Calculated properties

1. wurtzite GaN: a search for surface states (r²SCAN) (remark: may differ on a face or cut of like energy) calculated intrusion of empty surface bands into the bulk gap 0.18 eV, calculated intrusion of filled surface bands into the bulk gap 0.10 eV, calculated portion of the bandgap spanned by surface states 0.27 eV
2. Cd4 S1 Te3 (Pmm2): a search for surface states (r²SCAN+rVV10) (remark: may differ on a face or cut of like energy) calculated intrusion of empty surface bands into the bulk gap 0.00 eV, calculated intrusion of filled surface bands into the bulk gap 0.00 eV, calculated portion of the bandgap spanned by surface states 0.00 eV
3. Ag2HgSiTe3Se (Cm): a search for surface states (r²SCAN+rVV10) (remark: may differ on a face or cut of like energy; a learned potential puts a cut that couldn't be used 0.05 J/m² lower; a narrow gap among heavy atoms, without spin-orbit coupling) calculated intrusion of empty surface bands into the bulk gap 0.00 eV, calculated intrusion of filled surface bands into the bulk gap 0.00 eV, calculated portion of the bandgap spanned by surface states 0.00 eV
4. Al1 Cu2 Ga1 S3 Se1 (P1): a search for surface states (r²SCAN) (remark: may differ on a face or cut of like energy) calculated intrusion of empty surface bands into the bulk gap 0.00 eV, calculated intrusion of filled surface bands into the bulk gap 0.00 eV, calculated portion of the bandgap spanned by surface states 0.00 eV
5. Cu3 Sb1 Te3 (R-3): a search for surface states (r²SCAN+rVV10) (remark: may differ on a face or cut of like energy; the crystal distorts in a learned potential; a narrow gap among heavy atoms, without spin-orbit coupling) calculated intrusion of empty surface bands into the bulk gap 0.00 eV, calculated intrusion of filled surface bands into the bulk gap 0.20 eV, calculated portion of the bandgap spanned by surface states 0.20 eV
6. Ge8 S1 Te7 (R3m): a search for surface states (r²SCAN+rVV10) (remark: may differ on a face or cut of like energy; a narrow gap among heavy atoms, without spin-orbit coupling) calculated intrusion of empty surface bands into the bulk gap 0.00 eV, calculated intrusion of filled surface bands into the bulk gap 0.00 eV, calculated portion of the bandgap spanned by surface states 0.00 eV
7. Cu1 Ge12 P3 Si16 (P1): a search for surface states (r²SCAN) (remark: may differ on a face or cut of like energy) calculated intrusion of empty surface bands into the bulk gap 0.21 eV, calculated intrusion of filled surface bands into the bulk gap 0.00 eV, calculated portion of the bandgap spanned by surface states 0.21 eV
8. Ag2In2Te3S (C2): a search for surface states (r²SCAN+rVV10) (remark: may differ on a face or cut of like energy) calculated intrusion of empty surface bands into the bulk gap 0.00 eV, calculated intrusion of filled surface bands into the bulk gap 0.00 eV, calculated portion of the bandgap spanned by surface states 0.00 eV